DFT results

At the r2SCAN+rVV10 level, Na$_{2}$CsSbS$_{4}$ (I$\bar{4}$2m) shows a mean Bader atomic volume of cesium of 36.7 Å³, a mean Bader atomic volume of sodium of 11.1 Å³, a mean Bader atomic volume of antimony of 18.8 Å³ and a mean Bader atomic volume of sulfur of 39.0 Å³. At the r2SCAN meta-GGA level, Y3RhIr2Ga2Sn (Amm2) shows a mean Bader atomic volume of yttrium of 14.6 Å³, a mean Bader atomic volume of rhodium of 21.9 Å³, a mean Bader atomic volume of iridium of 27.4 Å³, a mean Bader atomic volume of gallium of 17.3 Å³ and a mean Bader atomic volume of tin of 21.8 Å³. At the r2SCAN meta-GGA level, TaNb6 (I4/mmm) shows a mean Bader atomic volume of tantalum of 19.0 Å³ and a mean Bader atomic volume of niobium of 17.9 Å³. At the r2SCAN meta-GGA level, Ba2In4Ga3Ge (P-4m2) shows a mean Bader atomic volume of barium of 28.4 Å³, a mean Bader atomic volume of indium of 26.9 Å³, a mean Bader atomic volume of gallium of 24.7 Å³ and a mean Bader atomic volume of germanium of 26.5 Å³. At the r2SCAN meta-GGA level, Ca2MnIr4Si3 (P-4m2) shows a mean Bader atomic volume of calcium of 12.5 Å³, a mean Bader atomic volume of manganese of 11.6 Å³, a mean Bader atomic volume of iridium of 24.6 Å³ and a mean Bader atomic volume of silicon of 11.5 Å³. At the r2SCAN meta-GGA level, NaSi$_{2}$O$_{4}$(OH)·H$_{2}$O (Fdd2) shows a mean Bader atomic volume of sodium of 8.8 Å³, a mean Bader atomic volume of hydrogen of 1.6 Å³, a mean Bader atomic volume of silicon of 2.8 Å³ and a mean Bader atomic volume of oxygen of 18.2 Å³. According to r2SCAN meta-GGA, La5Sc4Ag4 (I4/m) has a mean Bader atomic volume of lanthanum of 29.2 Å³, a mean Bader atomic volume of scandium of 18.0 Å³ and a mean Bader atomic volume of silver of 36.1 Å³. According to r2SCAN+U, strontium nickelate (Pm$\bar{3}$m) has a mean Bader atomic volume of strontium of 15.0 Å³, a mean Bader atomic volume of nickel of 7.0 Å³ and a mean Bader atomic volume of oxygen of 11.4 Å³. According to r2SCAN+rVV10, Au$_{3}$Cs$_{6}$ICl$_{2}$ (C2/m) has a mean Bader atomic volume of cesium of 40.4 Å³, a mean Bader atomic volume of gold of 51.3 Å³, a mean Bader atomic volume of iodine of 59.3 Å³ and a mean Bader atomic volume of chlorine of 41.1 Å³. According to r2SCAN meta-GGA, Mg2Rh2Ge3 (C2/m) has a mean Bader atomic volume of magnesium of 6.3 Å³, a mean Bader atomic volume of rhodium of 23.3 Å³ and a mean Bader atomic volume of germanium of 19.0 Å³. According to r2SCAN+rVV10, PtVTe2 (P21/c) has a mean Bader atomic volume of platinum of 20.7 Å³, a mean Bader atomic volume of vanadium of 11.0 Å³ and a mean Bader atomic volume of tellurium of 31.6 Å³. At the r2SCAN meta-GGA level, Ga$_{2}$Pd$_{2}$Y (I4/mmm) shows a mean Bader atomic volume of yttrium of 16.3 Å³, a mean Bader atomic volume of palladium of 20.4 Å³ and a mean Bader atomic volume of gallium of 16.9 Å³.